DFT results

[r²SCAN+D4] inverse Heusler Fe₂CoGa: spin moment of Fe = 2.77 μB, spin moment of Co = 1.53 μB